Computed values

NiW₂Se₄Cl₂ (space group P3̄m1); r2SCAN+rVV10; modulus of elasticity in shear: 29 GPa; modulus of elasticity in tension: 73 GPa